formula & case & method & remark & log10 of the uptake rate on Ru(0001) over that on Al2O3 (150 °C) & log10 of the uptake rate on Ru(0001) over that on Al2O3 (250 °C) & log10 of the uptake rate on Ru(0001) over that on Al2O3 (350 °C) \\
\hline
clean (0001) surface of ruthenium in comparison with amorphous Al$_{2}$O$_{3}$ bearing 7.2 OH per square nanometer & initial uptake of trimethylaluminium with no inhibitor, precursor gas at 10 Pa & transition-state theory on r2SCAN+rVV10 (no better than guessing on published processes) & this method missed its lab check on sticking probabilities; first steps on ideal surfaces, not a film's selectivity; one patch of a glass that a learned potential made; the slab has a lower form; this approach missed its lab check on selectivity; uptake on Ru(0001) may be too high & 0.0 & 0.0 & 0.0 \\